Calculated properties

At the RPBE on r²SCAN geometries level, Bi dissolved in trigonal tungsten semicarbide (W2C) [P-31m] (chemical potentials bounded by the elemental phases or spontaneous vacancy formation, competing compounds not considered) (remark: the same calculation in r2SCAN missed its lab check; this route is in doubt) shows an equilibrium E_a for W-vacancy-assisted diffusion from the ground-state site, W-rich of 3.35 eV and an activation energy for W-vacancy-mediated diffusion at equilibrium under C-rich conditions, referenced to the most stable site of 3.30 eV.